When NbW₃Se₈ (Pmm2) (-1% biaxial strain parallel to (010)) is calculated with LDA (remark: doubtful), the density of states N(E) averaged over approximately EF ± 0.4 eV is 0.270 states/eV per atom.
When NiPt (P3m1) (nonmagnetic calculation) is calculated with r²SCAN (remark: doubtful), the density of states N(E) averaged over approximately EF ± 0.4 eV is 1.748 states/eV per atom.